According to r2SCAN, a Br-for-Te substitution (site 2 of 3) in ordered BiSbSe1.5Te1.5 (R3m) (1-in-12 replacement) (remark: doubtful: it includes the strain energy of another functional's geometry) has a ΔE_sub of 0.06 eV. At the WC level, a Fe-for-Co substitution in H4CoO2Cl2 (C2/m) (1-in-4 replacement) (remark: doubtful: it includes the strain energy of another functional's geometry) shows a ΔE_sub of -0.39 eV.